When the gas-phase dissociation Te2 → Te + Te (parent molecule: ditellurium) is calculated with ωB97M-V//ωB97X-D3(BJ) (remark: not checked against measurements), the bond dissociation energy at 0 K is 2.15 eV.

When Ru-vacancy-assisted migration of Ru-site Re in hcp ruthenium (path: the lowest for long-range travel) is calculated with DFT (PBEsol), the barrier height for migration is 2.48 eV.

We ran PBEsol ΔSCF on r2SCAN+rVV10 geometries on a C atom (bonded to H and 2 O) of intact adsorbed HCOOH on HfO2(-111) (monoclinic, fluorinated, F coverage 18.3 nm⁻²) (θ = 0.76 nm⁻²) (remark: not checked against measurements; the surface is metastable, as it has a lower form; a bond of the surface opens; less sure, as electrons probably drifted into a level that the hole pulls down) and found that its shift in carbon 1s binding energy from that of carbon bonded to H and 2 O in HCOOH vapour is 0.63 eV.

When the reaction Cu(hfac)2* → Cu(hfac)* + hfac* on Al-terminated θ-CuAl2(001) precovered with 3.8 CH3 per nm² (1.83 nm² cell, hfac: hexafluoroacetylacetonate) is calculated with r2SCAN+rVV10//rev-vdW-DF2 (remark: the same calculation in rev-vdW-DF2 missed its lab check on clean surfaces' barriers; the surface itself rearranges; it may split as it lands; the saddle has no imaginary mode on a rigid slab; the search may have missed a lower arrangement of the layer), the barrier height from the adsorbed reactant to the transition state is 0.18 eV.